the study of a molecule's splitting in DFT (r2SCAN, on a path from the gas that only a learned potential relaxed) predicts that the (130) surface of NiTi6N4 (Cmcm) (remark: on (130)) has an Ea(H2O(g) dissociative adsorption, r2SCAN) of 0.00 eV.
r2SCAN meta-GGA predicts that a (001) slab of NbTa (Cmmm, orthorhombic) (remark: on the Ta side of (001), with the saddle 0.57 eV below the gas) has an Ea(H2O(g) dissociative adsorption, r2SCAN) of 0.00 eV.
r2SCAN meta-GGA gives a (112) slab of Ge6Rh4Sr (I-42m, tetragonal) (remark: on the SrGe side of (112), with the saddle 0.38 eV below the gas) an Ea(H2O(g) dissociative adsorption, r2SCAN) of 0.00 eV.
r2SCAN meta-GGA gives a (10-10) slab of BHf5Pb3 (P6_3/mcm, hexagonal) (remark: on (10−10), with the saddle 0.51 eV below the gas) an Ea(H2O(g) dissociative adsorption, r2SCAN) of 0.00 eV.
r2SCAN meta-GGA predicts that a (01-11) slab of CNb2 (P-3m1, trigonal) (remark: on (01−11), with the saddle 0.65 eV below the gas) has an Ea(H2O(g) dissociative adsorption, r2SCAN) of 0.00 eV.
r2SCAN meta-GGA gives a (100) slab of δ-NTi (remark: on (100), with the saddle 0.17 eV below the gas) an Ea(H2O(g) dissociative adsorption, r2SCAN) of 0.00 eV.
r2SCAN meta-GGA gives a (11-20) slab of Cu2HfSn (P6_3/mmc, hexagonal) (remark: on (11−20), with the saddle 0.78 eV below the gas) an Ea(H2O(g) dissociative adsorption, r2SCAN) of 0.00 eV.
r2SCAN meta-GGA gives a (111) slab of DyTl3 (Pm-3m, cubic) (remark: on (111), with the saddle 0.07 eV below the gas) an Ea(H2O(g) dissociative adsorption, r2SCAN) of 0.00 eV.
r2SCAN meta-GGA gives a (11-21) slab of Cu4Ge2Hf3 (P-62m, hexagonal) (remark: on the Cu side of (11−21), with the saddle 0.91 eV below the gas) an Ea(H2O(g) dissociative adsorption, r2SCAN) of 0.00 eV.
r2SCAN meta-GGA gives a (201) slab of B2ReTi2 (P4/mbm, tetragonal) (remark: on (201), with the saddle 0.76 eV below the gas) an Ea(H2O(g) dissociative adsorption, r2SCAN) of 0.00 eV.
r2SCAN meta-GGA gives a (0001) slab of hcp Gd (P6_3/mmc, hexagonal) (remark: on (0001), with the saddle 0.51 eV below the gas) an Ea(H2O(g) dissociative adsorption, r2SCAN) of 0.00 eV.
r2SCAN meta-GGA gives the (130) surface of Ir3Ge2 (Cmcm) (remark: on (130), with the saddle 0.05 eV below the gas) an Ea(H2O(g) dissociative adsorption, r2SCAN) of 0.00 eV.
r2SCAN meta-GGA gives the (001) surface of HfZr4N4 (I4/m) (remark: on (001), with the saddle 0.54 eV below the gas) an Ea(H2O(g) dissociative adsorption, r2SCAN) of 0.00 eV.
r2SCAN meta-GGA gives a (100) slab of Nb6PdRu (Pm-3, cubic) (remark: on the Nb2Pd side of (100), with the saddle 0.68 eV below the gas) an Ea(H2O(g) dissociative adsorption, r2SCAN) of 0.00 eV.
r2SCAN meta-GGA gives a (001) slab of LaN2Ti (Pmmn, orthorhombic) (remark: on (001), with the saddle 0.99 eV below the gas) an Ea(H2O(g) dissociative adsorption, r2SCAN) of 0.00 eV.
r2SCAN meta-GGA predicts that the (100) surface of NiO (Fm-3m) (remark: on (100), next to Ni) has an Ea(H2O(g) dissociative adsorption, r2SCAN) of 2.17 eV, a H2O dissociation barrier relative to the adsorbed molecule at the r2SCAN level of 2.78 eV, a r²SCAN transition state energy for dissociative chemisorption of H2O of 2.17 eV and a H2O dissociated-state energy with the fragments next to each other (r2SCAN meta-GGA) of 1.88 eV.